Relaxed structures from a DFT study of these cases:
- an O vacancy with added 2 F near the interface of amorphous HfO2 on amorphous SiO2
- an O vacancy near the interface of amorphous HfO2 on amorphous SiO2

They can include metastable forms and reference structures, such as a clean host or a free molecule. Learned potentials proposed many of the starting structures, and made any amorphous part.

A periodic cell (F2Hf40O149Si35), relaxed in r2SCAN:
226
Lattice="11 0 0 0 11 0 0 0 24.3671" pbc="T T T"
O 7.089 3.637 0.127
Hf 8.042 7.367 0.145
Si 8.079 2.328 0.195
Hf 3.281 10.733 0.31
O 0.855 8.591 0.534
O 1.183 3.283 0.564
O 7.137 1.171 0.904
Hf 4.35 7.572 0.949
O 9.382 2.78 1.091
Hf 10.619 4.659 1.135
O 8.73 5.726 1.301
O 6.265 8.057 1.27
Hf 10.823 10.189 1.272
O 1.531 0.251 1.399
O 9.062 8.659 1.467
Hf 7.36 10.083 1.544
O 3.956 0.85 1.924
O 3.466 9.276 1.894
O 9.199 0.153 2.048
Hf 2.268 2.188 2.115
O 0.513 6.008 2.33
O 4.25 3.279 2.421
O 3.385 6.705 2.486
Hf 5.7 1.887 2.688
O 7.447 2.893 2.932
O 5.875 10.773 2.901
Hf 7.822 4.893 2.96
O 0.217 9.084 3.034
O 0.346 1.849 3.131
Hf 9.332 1.902 3.15
O 1.917 3.918 3.184
O 9.803 4.157 3.224
Hf 1.646 7.613 3.289
O 5.888 5.416 3.382
O 7.671 9.24 3.401
Hf 3.682 10.478 3.545
Hf 3.799 4.935 3.562
Hf 9.39 8.265 3.574
O 2.617 1.139 4.032
O 8.235 6.61 4.011
Hf 0.349 5.029 4.333
O 8.265 0.597 4.428
O 2.741 8.812 4.478
O 5.425 1.669 4.635
O 10.877 7.074 4.61
O 2.157 6.056 4.655
Hf 6.689 10.187 4.877
Hf 1.103 1.942 5.138
O 7.519 4.383 5.226
O 4.702 10.204 5.198
O 9.956 2.338 5.266
O 3.888 3.895 5.301
Hf 6.525 6.273 5.297
O 6.171 8.237 5.351
O 9.313 8.939 5.544
O 4.512 6.303 5.555
O 0.279 0.125 5.653
O 1.281 3.878 5.71
O 10.101 5.214 6.097
Hf 4.174 8.37 6.135
Hf 9.225 0.367 6.194
Hf 4.409 2.196 6.305
Hf 8.851 3.637 6.444
Hf 9.854 7.206 6.521
Hf 2.782 5.197 6.595
O 2.409 1.631 6.735
O 7.384 10.583 6.76
O 7.846 6.582 6.904
O 2.897 9.741 7.087
O 8.312 1.845 7.184
O 0.543 8.05 7.248
Hf 0.956 10.006 7.154
O 4.915 0.558 7.461
O 5.897 2.881 7.532
O 3.203 7.029 7.534
O 3.384 3.745 7.936
O 1.213 5.563 7.925
O 5.081 8.787 7.897
O 10.078 10.58 7.919
O 0.097 2.987 8.013
Hf 6.748 0.927 8.254
O 5.558 5.732 8.344
O 8.712 4.187 8.45
Hf 1.776 2.108 8.711
O 1.553 0.076 8.767
Hf 3.837 10.477 8.842
Hf 7.589 6.017 8.862
O 9.657 6.6 8.854
Hf 10.747 4.671 9.039
Hf 1.718 7.332 8.982
Hf 5.082 3.877 9.173
Hf 4.778 7.45 9.334
O 3.593 1.547 9.524
O 8.572 1.106 9.65
O 3.115 8.71 9.588
O 6.043 10.491 9.58
O 6.867 7.612 9.74
O 0.424 8.884 9.72
Hf 10.349 10.814 9.891
O 6.119 2.204 9.995
F 1.559 3.78 10.061
O 3.273 6.202 10.111
O 6.863 4.608 10.174
Hf 8.081 2.975 10.309
O 0.41 1.539 10.415
O 0.718 6.123 10.434
O 9.005 9.276 10.497
O 9.91 3.792 10.748
Hf 10.223 7.604 10.772
Hf 7.029 9.377 10.902
O 4.024 3.802 10.988
O 5.065 8.404 11.258
O 3.9 10.725 11.304
Hf 4.334 1.764 11.46
Hf 2.497 5.058 11.554
O 8.806 6.571 11.794
F 10.104 0.255 11.982
Hf 10.581 2.326 12.077
O 7.338 10.853 12.133
Si 4.149 9.392 12.18
O 8.397 2.285 12.261
O 2.619 1.999 12.42
O 0.242 7.886 12.414
O 5.808 1.868 12.795
O 0.818 4.158 12.824
Si 7.278 1.225 12.942
O 7.179 8.18 12.928
O 2.899 8.707 12.954
O 3.353 5.874 13.129
Si 8.294 7.005 13.245
O 5.166 9.788 13.422
Si 1.945 1.476 13.794
O 0.379 1.827 13.805
O 2.043 10.89 13.92
Si 0.001 7.591 13.968
O 7.65 5.808 14.118
Si 6.13 8.697 14.114
O 9.582 4.087 14.248
O 9.397 7.727 14.197
Si 0.189 4.519 14.318
Si 2.259 9.367 14.31
O 0.413 6.109 14.445
Si 4.273 6.065 14.442
O 5.305 7.345 14.426
O 7.677 0.95 14.488
O 5.035 4.64 14.661
O 0.896 8.652 14.786
O 2.8 2.179 14.95
Si 8.36 4.749 15.127
O 7.076 9.422 15.218
O 3.281 9.306 15.559
O 0.694 3.916 15.736
Si 7.752 10.863 15.672
O 7.199 3.796 15.761
O 3.455 6.312 15.835
Si 5.585 3.915 16.01
O 9.279 10.858 16.241
O 4.931 2.462 16.34
Si 3.374 2.017 16.439
O 9.113 5.476 16.358
O 0.307 1.482 16.808
O 6.904 0.326 16.962
O 3.055 0.534 16.973
Si 3.361 9.959 17.031
Si 0.874 3.004 17.06
O 5.094 4.838 17.27
Si 4.217 6.214 17.269
Si 10.046 0.665 17.43
O 2.467 2.984 17.377
O 5.316 7.381 17.485
O 4.842 9.89 17.575
Si 8.934 5.733 17.94
O 2.45 9.093 18.04
Si 6.222 10.433 18.106
O 9.155 1.801 18.212
O 7.651 6.613 18.198
O 0.113 3.533 18.398
O 3.131 6.477 18.439
O 10.224 6.524 18.488
O 7.044 9.093 18.516
Si 6.471 7.578 18.6
O 10.459 10.605 18.588
O 8.666 4.343 18.716
Si 9.663 3.121 19.02
Si 2.631 7.885 19.11
O 6.034 0.333 19.416
O 1.212 7.62 19.76
Si 10.671 7.229 19.864
O 5.952 7.174 20.085
Si 9.939 10.208 20.074
O 9.855 8.599 20.175
O 3.657 8.363 20.285
O 8.48 10.82 20.383
Si 7.053 0.522 20.641
O 9.673 2.9 20.64
O 7.215 2.107 20.834
O 10.448 6.177 21.084
Si 4.771 7.538 21.138
O 10.975 10.844 21.153
Si 8.387 2.865 21.639
O 4.019 6.229 21.73
O 6.374 10.906 21.954
O 7.836 4.325 22.057
O 5.458 8.453 22.304
Si 0.453 0.282 22.625
O 1.002 1.825 22.619
Si 10.673 6.588 22.64
O 1.048 7.511 22.552
O 5.233 4.165 22.742
O 2.627 4.069 22.793
Si 3.912 5.099 22.911
O 8.622 2.051 23.041
Si 6.136 9.748 23.021
O 1.763 10.251 22.994
Si 6.716 4.595 23.212
O 9.435 7.46 23.154
Si 1.96 2.784 23.541
Si 1.655 8.619 23.519
O 6.762 6.132 23.627
O 10.84 5.351 23.674
O 7.498 9.377 23.84
O 10.432 10.923 23.796
O 3.231 8.555 23.865
O 3.053 1.782 24.205
O 5.196 10.341 24.205
O 3.942 5.884 24.319

A periodic cell (F2Hf40O149Si35, charge +3, net moment 1 μB), relaxed in r2SCAN:
226
Lattice="11 0 0 0 11 0 0 0 24.3671" pbc="T T T"
O 7.031 3.63 0.147
Hf 8.05 7.374 0.107
Si 8.04 2.335 0.183
Hf 3.286 10.671 0.235
O 0.865 8.535 0.524
O 1.207 3.272 0.585
Hf 4.378 7.545 0.886
O 7.136 1.176 0.954
O 9.337 2.808 1.093
Hf 10.607 4.617 1.092
Hf 10.796 10.136 1.217
O 8.758 5.743 1.301
O 6.276 8.068 1.299
O 1.539 0.188 1.368
O 9.06 8.663 1.477
Hf 7.321 10.057 1.538
O 3.969 0.825 1.874
O 3.451 9.227 1.851
Hf 2.255 2.058 2.026
O 9.228 0.147 2.081
O 0.571 5.875 2.368
O 4.098 3.311 2.52
O 3.42 6.657 2.453
Hf 5.642 1.905 2.657
O 7.383 2.939 2.939
Hf 7.858 4.926 2.925
O 5.859 10.791 2.912
O 0.301 1.766 2.966
O 0.251 9.043 3.004
Hf 9.214 1.911 3.128
O 9.755 4.149 3.247
Hf 1.647 7.547 3.216
O 5.937 5.469 3.407
O 7.672 9.263 3.427
O 1.486 3.457 3.494
Hf 3.702 10.418 3.477
Hf 3.984 5.044 3.634
Hf 9.407 8.305 3.576
O 2.563 1.006 3.94
O 8.272 6.625 4.037
O 8.219 0.648 4.435
Hf 0.257 5.038 4.388
O 2.826 8.668 4.439
O 5.421 1.697 4.614
O 2.172 5.897 4.591
O 10.913 7.095 4.602
Hf 6.678 10.22 4.886
Hf 1.159 1.96 5.058
O 10.01 2.362 5.197
O 4.69 10.204 5.172
O 3.803 3.872 5.307
O 7.513 4.402 5.302
Hf 6.626 6.302 5.349
O 6.19 8.261 5.408
O 4.557 6.264 5.517
O 0.308 0.139 5.567
O 9.36 8.992 5.552
O 1.238 3.9 5.92
O 10.089 5.275 6.095
Hf 4.186 8.36 6.052
Hf 9.263 0.364 6.152
Hf 4.474 2.215 6.297
Hf 8.889 3.638 6.463
Hf 9.871 7.262 6.545
O 2.46 1.654 6.623
Hf 2.835 5.223 6.648
O 7.411 10.608 6.763
O 7.875 6.66 6.961
O 2.949 9.669 7.011
Hf 1.022 10.04 7.07
O 8.378 1.843 7.176
O 0.571 8.09 7.262
O 4.931 0.583 7.465
O 3.282 7.065 7.54
O 5.942 2.888 7.574
O 0.175 3.13 7.801
O 10.17 10.65 7.887
O 3.404 3.756 7.96
O 1.247 5.604 7.96
O 5.101 8.88 7.981
Hf 6.798 0.974 8.247
O 8.79 4.267 8.402
O 5.569 5.715 8.417
O 1.794 0.084 8.596
Hf 1.871 2.12 8.597
Hf 3.819 10.49 8.815
Hf 7.6 5.995 8.909
O 9.688 6.634 8.897
Hf 1.712 7.395 8.992
Hf 10.732 4.752 9.075
Hf 5.101 3.82 9.253
Hf 4.786 7.44 9.401
O 3.599 1.624 9.52
O 6.062 10.375 9.507
O 8.493 1.065 9.645
O 3.119 8.725 9.576
O 6.866 7.602 9.782
O 0.4 8.947 9.752
Hf 10.22 10.833 9.874
O 0.468 1.486 10.043
O 6.066 2.123 10.064
O 3.268 6.241 10.106
F 1.488 3.727 10.17
O 6.902 4.524 10.177
O 0.722 6.152 10.447
Hf 8.032 2.871 10.566
O 8.992 9.307 10.63
O 9.934 3.676 10.736
Hf 10.249 7.641 10.846
Hf 7.027 9.312 11.036
O 3.958 3.812 11.067
O 5.032 8.39 11.291
O 3.889 10.719 11.275
Hf 4.153 1.762 11.518
Hf 2.507 5.174 11.608
F 10.083 0.653 11.836
Hf 0.19 2.456 11.841
O 8.777 6.613 11.786
O 7.158 10.951 12.057
Si 4.129 9.405 12.208
O 2.254 1.859 12.311
O 7.915 2.438 12.429
O 0.269 7.845 12.476
O 0.904 4.245 12.831
Si 6.995 1.234 13.04
O 5.45 1.715 12.96
O 7.177 8.216 12.971
O 2.849 8.772 12.955
O 3.36 5.969 13.146
Si 8.278 7.001 13.267
O 5.16 9.78 13.434
O 0.244 1.924 13.77
Si 1.763 1.425 13.871
Si 10.995 7.551 14.038
O 1.833 10.854 14
O 7.603 5.811 14.105
O 9.559 4.142 14.209
O 9.389 7.709 14.21
Si 6.102 8.698 14.181
Si 0.157 4.498 14.343
Si 2.214 9.348 14.356
O 7.478 0.866 14.522
O 0.418 6.079 14.495
Si 4.263 6.077 14.489
O 5.299 7.342 14.455
O 4.998 4.639 14.649
O 2.786 2.15 14.851
O 0.89 8.594 14.863
Si 8.332 4.748 15.113
O 7.036 9.382 15.301
O 3.299 9.307 15.541
O 7.173 3.784 15.728
O 0.662 3.864 15.732
Si 7.687 10.843 15.74
O 3.435 6.315 15.865
Si 5.564 3.904 15.995
O 9.237 10.888 16.219
O 4.912 2.441 16.264
O 9.074 5.479 16.345
Si 3.362 1.998 16.37
O 0.297 1.451 16.808
O 3.033 0.518 16.896
O 6.882 0.315 17.046
Si 3.345 9.949 17.029
Si 0.863 2.972 17.07
O 2.467 2.965 17.311
O 5.069 4.809 17.264
Si 4.202 6.193 17.301
Si 10.017 0.656 17.43
O 5.308 7.356 17.505
O 4.808 9.884 17.612
Si 8.929 5.732 17.933
O 2.42 9.076 18.016
O 9.153 1.799 18.227
O 7.653 6.611 18.223
Si 6.18 10.416 18.173
O 0.132 3.506 18.417
O 3.116 6.466 18.468
O 10.229 6.527 18.457
Si 6.461 7.558 18.622
O 7.009 9.081 18.571
O 10.402 10.571 18.573
O 8.683 4.343 18.715
Si 9.669 3.118 19.028
Si 2.61 7.887 19.108
O 5.976 0.312 19.484
Si 10.656 7.226 19.84
O 1.192 7.641 19.774
O 5.936 7.141 20.104
Si 9.896 10.187 20.064
O 9.818 8.578 20.186
O 3.644 8.378 20.281
O 8.451 10.817 20.412
Si 7.031 0.535 20.668
O 9.665 2.908 20.656
O 7.195 2.123 20.846
O 10.436 6.152 21.054
Si 4.75 7.54 21.126
O 10.954 10.825 21.135
Si 8.374 2.877 21.637
O 3.982 6.245 21.735
O 6.37 10.945 22.014
O 7.837 4.336 22.096
O 5.455 8.449 22.309
O 1.064 7.445 22.544
Si 0.432 0.26 22.595
O 0.978 1.806 22.633
Si 10.679 6.54 22.601
O 5.216 4.171 22.724
O 2.611 4.052 22.782
Si 3.888 5.095 22.882
Si 6.145 9.737 23.015
O 1.741 10.219 22.987
O 8.597 2.053 23.05
Si 6.689 4.597 23.216
O 9.462 7.423 23.158
Si 1.951 2.77 23.52
Si 1.649 8.574 23.49
O 10.835 5.302 23.654
O 6.731 6.127 23.684
O 3.234 8.545 23.829
O 7.512 9.363 23.84
O 10.418 10.899 23.782
O 3.028 1.752 24.208
O 3.918 5.862 24.307
O 5.226 10.291 24.254

A periodic cell (F2Hf40O149Si35, charge +4), relaxed in r2SCAN:
226
Lattice="11 0 0 0 11 0 0 0 24.3671" pbc="T T T"
O 7.02 3.643 0.121
Hf 8.015 7.358 0.091
Si 7.998 2.322 0.157
Hf 3.258 10.683 0.252
O 0.772 8.568 0.5
O 1.163 3.264 0.64
O 7.058 1.18 0.907
Hf 4.304 7.527 0.948
O 9.311 2.774 1.058
Hf 10.552 4.616 1.092
O 8.709 5.72 1.285
O 6.219 8.029 1.28
Hf 10.764 10.163 1.258
O 1.523 0.178 1.361
O 9.017 8.63 1.47
Hf 7.276 10.056 1.515
O 3.92 0.819 1.898
O 3.427 9.223 1.881
O 9.095 0.112 2.017
Hf 2.181 2.048 2.097
O 0.534 5.836 2.417
O 4.058 3.285 2.518
O 3.33 6.637 2.524
Hf 5.615 1.897 2.629
O 7.357 2.903 2.911
Hf 7.781 4.88 2.897
O 5.843 10.796 2.914
O 0.236 1.607 3.012
O 0.204 9.022 3.017
Hf 9.249 1.874 3.091
O 9.717 4.118 3.21
Hf 1.598 7.55 3.333
O 5.853 5.422 3.402
O 7.62 9.234 3.407
Hf 9.345 8.259 3.54
Hf 3.701 10.408 3.493
O 1.59 3.508 3.681
Hf 3.881 4.977 3.653
O 2.549 0.974 3.966
O 8.213 6.588 3.996
O 8.251 0.615 4.431
Hf 0.227 4.971 4.357
O 2.787 8.694 4.488
O 5.415 1.7 4.607
O 10.866 7.067 4.601
O 2.103 5.879 4.739
Hf 6.691 10.212 4.886
Hf 1.126 1.908 5.038
O 9.997 2.394 5.208
O 4.706 10.2 5.184
O 7.446 4.376 5.254
Hf 6.591 6.288 5.323
O 3.808 3.888 5.381
O 6.205 8.256 5.42
O 4.533 6.288 5.542
O 9.3 8.951 5.532
O 0.3 0.104 5.59
O 10.067 5.241 6.062
Hf 4.211 8.373 6.089
Hf 9.263 0.366 6.156
O 1.142 3.771 6.227
Hf 4.496 2.199 6.285
Hf 8.819 3.65 6.424
Hf 9.883 7.262 6.507
O 2.481 1.613 6.627
Hf 2.87 5.271 6.686
O 7.42 10.622 6.775
O 7.883 6.601 6.933
O 2.979 9.698 7.059
Hf 1.058 10.066 7.114
O 8.421 1.849 7.208
O 0.569 8.124 7.248
O 0.412 3.288 7.434
O 4.966 0.587 7.474
O 5.963 2.892 7.588
O 3.286 7.074 7.572
O 1.235 5.659 7.944
O 10.186 10.653 7.891
O 3.402 3.776 8.009
O 5.097 8.841 7.951
Hf 6.818 0.968 8.276
O 8.863 4.256 8.391
O 5.58 5.724 8.419
Hf 1.972 2.123 8.595
O 1.833 0.093 8.685
Hf 3.9 10.494 8.844
Hf 7.624 6.015 8.897
O 9.703 6.649 8.9
Hf 1.732 7.433 8.996
Hf 10.756 4.831 9.063
Hf 5.124 3.836 9.254
Hf 4.818 7.454 9.388
O 3.665 1.655 9.527
O 3.152 8.747 9.591
O 6.096 10.485 9.58
O 8.536 1.099 9.689
O 0.438 8.973 9.745
O 6.897 7.634 9.754
O 0.378 1.677 9.854
Hf 10.258 10.881 9.856
O 6.098 2.179 10.118
F 1.518 3.785 10.139
O 3.277 6.272 10.108
O 6.939 4.558 10.165
O 0.723 6.19 10.426
Hf 8.071 2.913 10.57
O 9.024 9.354 10.595
O 9.959 3.771 10.75
Hf 10.258 7.68 10.843
Hf 7.041 9.383 10.989
O 3.984 3.84 11.092
O 5.063 8.429 11.279
O 3.921 10.759 11.288
Hf 4.231 1.793 11.532
Hf 2.551 5.216 11.616
O 8.785 6.627 11.74
F 10.339 0.641 11.82
Hf 0.249 2.544 11.77
Si 4.152 9.431 12.203
O 7.272 10.935 12.151
O 2.28 1.865 12.28
O 8.017 2.435 12.431
O 0.289 7.816 12.474
O 0.947 4.296 12.803
O 7.186 8.216 12.943
O 2.847 8.826 12.929
O 5.537 1.734 12.966
Si 7.085 1.254 13.069
O 3.397 6.032 13.149
Si 8.277 6.997 13.221
O 5.178 9.798 13.436
O 0.273 2.071 13.741
Si 1.743 1.429 13.828
O 1.642 10.853 13.925
O 7.6 5.791 14.039
Si 0.003 7.509 14.034
O 9.575 4.152 14.219
O 9.395 7.67 14.183
Si 6.144 8.72 14.157
Si 0.183 4.461 14.332
Si 2.151 9.387 14.306
O 0.431 6.047 14.513
Si 4.294 6.122 14.492
O 5.335 7.379 14.495
O 7.535 0.931 14.578
O 5.009 4.67 14.643
O 2.814 2.021 14.85
O 0.891 8.561 14.857
Si 8.337 4.775 15.084
O 7.094 9.407 15.265
O 3.24 9.427 15.485
O 0.674 3.848 15.743
O 7.192 3.803 15.714
Si 7.744 10.846 15.741
O 3.458 6.343 15.872
Si 5.586 3.912 15.967
O 4.947 2.444 16.221
O 9.296 10.86 16.22
O 9.027 5.559 16.318
Si 3.408 1.981 16.367
O 0.364 1.414 16.815
O 3.162 0.539 17.028
Si 3.382 9.951 17
O 6.949 0.272 17.077
Si 0.902 2.95 17.071
O 2.51 2.974 17.275
O 5.072 4.788 17.259
Si 4.205 6.169 17.304
Si 10.075 0.625 17.432
O 4.9 9.771 17.447
O 5.356 7.295 17.532
Si 8.936 5.715 17.918
O 2.485 9.073 18.004
O 9.199 1.764 18.21
Si 6.205 10.345 18.155
O 7.645 6.529 18.333
O 0.181 3.46 18.432
O 10.221 6.527 18.449
O 3.137 6.47 18.476
O 8.726 4.292 18.636
O 7.027 9.022 18.598
O 10.439 10.548 18.59
Si 6.472 7.509 18.696
Si 9.703 3.083 19.018
Si 2.617 7.891 19.109
O 5.918 0.225 19.461
O 1.184 7.646 19.733
Si 10.651 7.218 19.84
Si 9.88 10.181 20.075
O 5.897 7.118 20.155
O 9.816 8.569 20.189
O 3.63 8.374 20.293
O 8.413 10.788 20.356
Si 6.988 0.493 20.636
O 9.637 2.888 20.64
O 7.166 2.082 20.776
O 10.444 6.143 21.047
Si 4.705 7.529 21.173
O 10.898 10.838 21.166
Si 8.323 2.845 21.598
O 3.923 6.244 21.772
O 7.77 4.303 22.032
O 6.345 10.921 21.994
O 5.399 8.452 22.334
O 1.035 7.468 22.534
Si 0.399 0.277 22.624
Si 10.663 6.544 22.602
O 0.932 1.824 22.662
O 5.167 4.163 22.728
O 2.559 4.059 22.829
Si 3.844 5.086 22.92
O 8.534 2.03 23.015
Si 6.104 9.737 23.023
O 1.713 10.235 22.987
O 9.423 7.41 23.132
Si 6.655 4.588 23.181
Si 1.601 8.596 23.499
Si 1.91 2.771 23.566
O 6.718 6.124 23.616
O 10.822 5.312 23.66
O 7.473 9.349 23.833
O 10.386 10.922 23.812
O 3.181 8.543 23.872
O 2.994 1.752 24.228
O 3.894 5.848 24.347
O 5.205 10.308 24.264

A periodic cell (F2Hf40O149Si35), relaxed in r2SCAN:
226
Lattice="11 0 0 0 11 0 0 0 24.3671" pbc="T T T"
O 7.048 3.611 0.105
Si 8.05 2.311 0.168
Hf 8.035 7.332 0.155
Hf 3.269 10.682 0.246
O 0.82 8.572 0.521
O 1.175 3.244 0.561
O 7.098 1.159 0.879
Hf 4.349 7.544 0.914
O 9.36 2.758 1.054
Hf 10.597 4.618 1.122
O 1.539 0.205 1.328
O 8.722 5.692 1.298
O 6.262 8.024 1.28
Hf 10.8 10.182 1.269
O 9.058 8.625 1.479
Hf 7.356 10.056 1.541
O 3.973 0.81 1.848
O 3.462 9.238 1.845
O 9.152 0.136 2.019
Hf 2.258 2.1 2.057
O 0.558 5.928 2.321
O 4.204 3.265 2.369
O 3.396 6.665 2.453
Hf 5.697 1.878 2.583
O 7.433 2.887 2.891
O 5.898 10.782 2.888
O 0.302 1.72 3.044
Hf 7.812 4.879 2.97
O 0.226 9.085 3.02
Hf 9.324 1.889 3.137
O 9.803 4.136 3.207
O 1.849 3.703 3.336
Hf 1.656 7.601 3.254
O 5.868 5.402 3.38
O 7.694 9.263 3.418
Hf 3.816 4.909 3.533
Hf 3.728 10.439 3.492
Hf 9.407 8.274 3.601
O 2.612 1.052 3.928
O 8.244 6.615 3.994
Hf 0.336 5.044 4.343
O 2.814 8.762 4.404
O 8.323 0.614 4.457
O 5.483 1.701 4.56
O 2.19 6.024 4.604
O 10.927 7.099 4.597
Hf 6.74 10.219 4.902
Hf 1.164 2.048 4.992
O 7.504 4.394 5.206
O 4.747 10.216 5.159
O 9.999 2.413 5.251
O 3.933 3.947 5.306
Hf 6.553 6.306 5.306
O 6.224 8.265 5.354
O 4.55 6.328 5.594
O 9.328 8.931 5.579
O 0.34 0.235 5.663
O 1.277 3.94 5.773
O 10.087 5.275 6.043
Hf 4.2 8.381 6.096
Hf 9.288 0.468 6.243
Hf 4.551 2.246 6.22
Hf 8.855 3.703 6.44
O 2.553 1.76 6.533
Hf 2.784 5.247 6.586
Hf 9.856 7.233 6.583
O 7.438 10.651 6.792
O 7.825 6.585 6.941
O 2.915 9.72 6.954
O 8.345 1.92 7.217
Hf 0.99 10.095 7.155
O 0.529 8.132 7.296
O 4.944 0.605 7.399
O 3.183 7.056 7.531
O 5.927 2.911 7.608
O 1.179 5.604 7.931
O 5.086 8.804 7.868
O 3.386 3.833 7.976
O 10.181 10.754 7.982
O 0.176 3.026 8.067
Hf 6.762 0.982 8.284
Hf 1.981 2.246 8.448
O 8.796 4.329 8.38
O 5.539 5.723 8.472
O 1.882 0.204 8.552
Hf 3.86 10.493 8.731
Hf 7.58 6.024 8.928
O 9.648 6.701 8.874
Hf 1.677 7.384 8.973
Hf 10.727 4.675 9.066
Hf 5.09 3.833 9.283
Hf 4.75 7.482 9.319
O 3.662 1.71 9.513
O 3.075 8.771 9.511
O 5.993 10.514 9.564
O 8.421 1.058 9.681
O 6.812 7.647 9.779
O 0.36 8.97 9.82
Hf 10.074 10.807 10.046
F 0.711 1.466 10.089
O 3.221 6.299 10.13
O 6.054 2.184 10.15
O 6.939 4.526 10.182
F 1.496 3.715 10.274
O 0.682 6.132 10.424
O 8.9 9.271 10.627
Hf 8.017 2.848 10.65
O 9.929 3.635 10.769
Hf 10.215 7.608 10.804
Hf 6.896 9.422 10.956
O 3.951 3.869 11.118
O 4.96 8.449 11.267
O 3.819 10.769 11.334
Hf 4.151 1.788 11.507
Hf 2.478 5.216 11.614
O 8.725 6.561 11.722
O 10.158 0.791 11.755
Hf 0.184 2.447 11.882
Si 4.062 9.436 12.212
O 7.179 10.918 12.192
O 2.259 1.878 12.368
O 7.818 2.481 12.522
O 0.256 7.694 12.463
O 0.908 4.328 12.894
O 7.098 8.163 12.924
O 2.753 8.832 12.943
O 5.395 1.674 13.007
Si 6.951 1.228 13.102
O 3.356 6.008 13.185
Si 8.211 6.966 13.185
O 5.091 9.743 13.468
Si 1.768 1.477 13.915
O 0.292 2.097 13.884
O 7.571 5.757 14.038
Si 10.933 7.493 14.02
O 9.321 7.673 14.136
O 1.707 10.903 14.069
Si 6.097 8.684 14.153
O 9.559 4.122 14.302
Si 2.094 9.381 14.334
Si 0.168 4.474 14.396
Si 4.253 6.087 14.52
O 5.308 7.339 14.545
O 7.415 0.933 14.62
O 0.345 6.072 14.623
O 4.971 4.634 14.697
O 0.774 8.609 14.818
O 2.832 2.119 14.914
Si 8.307 4.773 15.11
O 7.068 9.387 15.245
O 3.172 9.306 15.528
Si 7.725 10.826 15.729
O 7.168 3.811 15.771
O 0.683 3.903 15.83
O 3.43 6.309 15.912
Si 5.561 3.894 16.024
O 9.301 10.885 16.15
O 4.953 2.413 16.316
O 8.972 5.601 16.333
Si 3.401 1.972 16.424
O 0.355 1.432 16.825
O 3.085 0.502 16.986
Si 3.369 9.922 17
O 7.024 0.21 17.125
Si 0.906 2.956 17.113
O 5.042 4.767 17.311
Si 4.184 6.154 17.343
Si 10.05 0.636 17.39
O 2.51 2.945 17.364
O 4.897 9.821 17.397
O 5.312 7.286 17.591
Si 8.934 5.739 17.933
O 2.503 9.069 18.054
O 9.179 1.781 18.173
Si 6.181 10.337 18.162
O 7.677 6.579 18.385
O 0.18 3.446 18.482
O 3.091 6.434 18.506
O 10.252 6.512 18.451
O 10.405 10.549 18.545
O 8.726 4.307 18.637
Si 6.437 7.478 18.731
O 6.939 9.011 18.693
Si 9.684 3.08 19.01
Si 2.621 7.87 19.14
O 5.895 0.26 19.446
Si 10.65 7.222 19.844
O 1.181 7.669 19.771
Si 9.872 10.182 20.037
O 5.896 7.028 20.189
O 9.796 8.571 20.156
O 3.655 8.349 20.31
O 8.411 10.809 20.313
Si 6.977 0.484 20.62
O 9.612 2.863 20.627
O 7.141 2.07 20.808
O 10.428 6.154 21.053
O 10.895 10.827 21.128
Si 4.718 7.489 21.194
Si 8.319 2.83 21.609
O 3.905 6.217 21.77
O 7.778 4.294 22.029
O 6.361 10.857 21.959
O 5.435 8.4 22.345
O 1.016 7.459 22.549
Si 0.4 0.243 22.598
O 0.949 1.789 22.605
Si 10.641 6.538 22.619
O 5.188 4.155 22.723
O 2.577 4.032 22.779
Si 3.853 5.063 22.922
O 1.713 10.206 22.947
O 8.567 2.019 23.011
Si 6.137 9.7 23.028
O 9.405 7.408 23.141
Si 6.673 4.577 23.195
Si 1.921 2.74 23.517
Si 1.612 8.584 23.501
O 6.733 6.108 23.636
O 10.807 5.297 23.651
O 3.195 8.523 23.833
O 7.504 9.339 23.838
O 10.395 10.889 23.785
O 3.031 1.737 24.148
O 5.2 10.287 24.215
O 3.905 5.833 24.335
